Computed values

formula  theory  ΔE relative to 2H [meV atom⁻¹]
3R-Se$_{2}$W  PET-OMat-S+D3(BJ) (machine-learned potential)  2.35